Computed values

| crystal | system | functional | WBI of the In–N bond to the leaving group | IAO atomic charge at the In centre [e] | partial charge on the leaving nitrogen from intrinsic atomic orbital analysis [e] | Wiberg bond index (WBI) for the incipient In–F bond |
|---|---|---|---|---|---|---|
| first transition state (TS1) for HF2⁻ attack on In(NH2)2(NH3)-NHIn(NH2)2(NH3) (a cluster representing InN) leading to In–N bond rupture in water | 3 further explicit waters, etchant at 1 mol/L, a path on which the metal first binds the new group; at this point: In-F forms | ωB97M-V/SMD//B3LYP-D4 | 0.46 | 1.44 | -1.00 | 0.13 |